Computed values

r2SCAN+rVV10 run on Pb3Sn2Se5 (Immm, orthorhombic) finished: cell volume per atom = 28 Å³/atom